Calculated properties

r2SCAN+rVV10 run on PbCs2Cl6 [Fm-3m, #225] (remark: without LO-TO splitting) finished: highest optical phonon frequency at Γ = 273 cm-1
DFT (r2SCAN) run on GeSi [P-6m2, #187] finished: position of the strongest infrared absorption band = 309 cm-1, integrated IR intensity (strongest peak) = 0.63 km/mol, total IR intensity = 0.93 km/mol, max. polar LO freq. = 396 cm-1
DFT (r2SCAN) run on GaSrF5 [C2/c, #15] finished: cv at 298 K = 0.590 kJ/(kg K)
HSE06 + SOC run on LuCuO2 [R-3m], electrons finished: thermopower at 300 K for a doping level of 1e+18 cm⁻³ = -489 μV/K, thermopower at 300 K for a doping level of 1e+19 cm⁻³ = -300 μV/K, thermopower at 300 K for a doping level of 1e+20 cm⁻³ = -160 μV/K, thermopower at 300 K for a doping level of 1e+21 cm⁻³ = -57 μV/K